DFT results

PBE0-D3(BJ) predicts that the gas-phase reaction SiH3(NiPr2) + NH3 → SiH2(NH2)(NiPr2) + H2 has a magnitude of the imaginary frequency at the transition state of 1347 cm^-1, a N-H distance of the breaking bond at the TS of 1.209 Å, a Si-H distance of the breaking bond at the TS of 1.894 Å, a d(H-H) of the forming bond in the transition state of 1.131 Å and a r‡(Si···N), forming of 1.885 Å.

ωB97M-V//ωB97X-D3(BJ) predicts that dissociative ionization of gas-phase FeOCl by electron impact to give FeO⁺ + Cl + 2e⁻ (remark: not checked against measurements; a ground state's spin is unsure) has a 0 K thermochemical threshold energy of 12.61 eV.